When a Ga atom (bonded to 5 O at 1.87 to 2.21 Å) in InGaZnO4 (amorphous, quench rate = 270 K/ps) (pristine, quenched model 4) is calculated with HSE06 on r2SCAN geometries (remark: such values missed their lab check; a learned potential made the glass), the quadrupole coupling C_Q of ⁷¹Ga is -25.1 MHz.